Calculated properties

| Crystal | Space group | System | Theory | Remark | Result | lab value |
|---|---|---|---|---|---|---|
| W3Mo3Ru2 | P-4m2 | - | DFT (r2SCAN) | - | density 14.11 g/cm³; mean nearest-neighbor separation 2.780 Å; a-axis length 3.932 Å; c lattice constant 7.927 Å; mean bond length between the Ru site and its 12 nearest neighbours 2.788 Å | - |
| Ga4PNAs2 | Pm | - | DFT (r2SCAN) | - | density 5.210 g/cm³; mean nearest-neighbor separation 2.189 Å; a-axis length 6.165 Å; lattice parameter b 3.756 Å; c lattice constant 6.520 Å; angle β between the conventional lattice vectors a and c 90.38 degrees | - |
| RbKLiRhH6 | P3m1 | - | DFT (r2SCAN) | - | density 2.756 g/cm³; mean nearest-neighbor separation 1.943 Å; a-axis length 5.843 Å; c lattice constant 4.900 Å; mean bond length between the Li site and its 6 nearest neighbours 2.005 Å | - |
| ScLiGaAl | Pmmm | - | DFT (r2SCAN) | - | density 3.590 g/cm³; mean nearest-neighbor separation 2.877 Å; a-axis length 3.991 Å; lattice parameter b 4.145 Å; c lattice constant 4.155 Å; mean bond length between the Li site and its 12 nearest neighbours 2.897 Å | - |
| PbSi5C2 | Amm2 | - | DFT (r2SCAN) | - | density 4.663 g/cm³; mean nearest-neighbor separation 2.090 Å; a-axis length 3.178 Å; lattice parameter b 7.884 Å; c lattice constant 10.56 Å; mean bond length between the Pb site and its 4 nearest neighbours 2.579 Å | - |
| LaTe2 | Pmmn | - | DFT (r2SCAN) | - | density 6.746 g/cm³; mean nearest-neighbor separation 3.303 Å; a-axis length 4.563 Å; lattice parameter b 4.584 Å; c lattice constant 9.277 Å; mean first-shell distance at the Te site 3.314 Å | LaTe2 (Fe2As structure, P4/nmm): density = 6.82 g/cm³ |
| BeHgZn2S4 | R3m | - | hybrid DFT (HSE06) | - | density 4.895 g/cm³; mean nearest-neighbor separation 2.279 Å; a-axis length 3.804 Å; c lattice constant 38.05 Å; mean bond length between the Be site and its 4 nearest neighbours 2.229 Å | - |
| LiAlSe2 | I-42d | - | DFT (r2SCAN) | - | density 3.434 g/cm³; mean nearest-neighbor separation 2.436 Å; a-axis length 5.870 Å; c lattice constant 10.77 Å; mean bond length between the Al site and its 4 nearest neighbours 2.395 Å | - |
| Ba2AgP | R-3m | - | DFT (r2SCAN) | - | density 4.443 g/cm³; mean nearest-neighbor separation 3.294 Å; a-axis length 4.711 Å; c lattice constant 24.13 Å; mean bond length between the P site and its 6 nearest neighbours 3.196 Å | - |
| Ga5P2As3 | I-4m2 | - | DFT (r2SCAN) | - | density 4.859 g/cm³; mean nearest-neighbor separation 2.410 Å; a-axis length 3.946 Å; c lattice constant 27.89 Å; mean bond length between the Ga site and its 4 nearest neighbours 2.416 Å | - |
| Ni5AgSn2 | Amm2 | - | DFT (r2SCAN) | - | density 9.827 g/cm³; mean nearest-neighbor separation 2.577 Å; a-axis length 4.315 Å; lattice parameter b 5.476 Å; c lattice constant 9.135 Å; mean bond length between the Ag site and its 12 nearest neighbours 2.689 Å | - |
| SrCaPt2Zn | Imm2 | - | DFT (r2SCAN) | - | density 8.749 g/cm³; mean nearest-neighbor separation 2.793 Å; a-axis length 4.285 Å; lattice parameter b 5.727 Å; c lattice constant 9.022 Å; mean bond length between the Pt site and its 10 nearest neighbours 2.958 Å | - |
| Ru2Al2Ge | P-3m1 | - | DFT (r2SCAN) | - | density 7.091 g/cm³; mean nearest-neighbor separation 2.506 Å; a-axis length 4.167 Å; c lattice constant 5.119 Å; mean bond length between the Ru site and its 11 nearest neighbours 2.645 Å | - |
| NbAu3 | P4/mmm | - | DFT (r2SCAN) | - | density 16.24 g/cm³; mean nearest-neighbor separation 2.886 Å; a-axis length 2.916 Å; c lattice constant 8.223 Å; mean bond length between the Nb site and its 12 nearest neighbours 2.890 Å | - |
| KSr2O6I | R-3 | under biaxial strain of +1.5% in the (11-20) plane | DFT (r2SCAN) | doubtful: the cells may differ in a second way, such as a distortion that only some of them made, so their differences needn't come from the stated change | density 4.667 g/cm³; mean nearest-neighbor separation 2.071 Å; smallest first-neighbour distance of potassium 2.494 Å; largest K–ligand distance in the first coordination shell 2.681 Å; out-of-plane strain ε⊥ for the (11-20) orientation -2.051 % | - |
| YRh | P63/mmc | - | DFT (r2SCAN) | - | density 7.217 g/cm³; mean nearest-neighbor separation 2.823 Å; a-axis length 4.204 Å; c lattice constant 5.768 Å | - |